Within HSE06 hybrid DFT, a (11-20) slab of CaLaPd4Ga2 (space group P-6m2, No. 187) (slab thickness = 10.9 Å) is found to have a computed E_gap of 0.0 eV.
Within r2SCAN+D3(BJ), AuAg8In3 (space group P3m1, No. 156) (remark: doubtful) is found to have an electronic DOS in a window of about ±0.4 eV centered on the Fermi energy of 0.227 states/eV per atom.
A neutral Ag vacancy defect in AgAuS2 (space group P2_1/c, No. 14) (calculated in a cell of 32 atoms) was studied in r2SCAN meta-GGA, where its mean radial displacement of the defect's first coordination shell (positive outward) equals 0.166 angstrom and its largest displacement of a host atom equals 0.259 angstrom.
Within PET-MAD-S 1.6 (machine-learned potential), a (11-20) slab of LaHfGe3 (space group P6_3/mmc, No. 194) (slab thickness = 9.6 Å) is found to have a surface formation energy of 1.3 J/m2.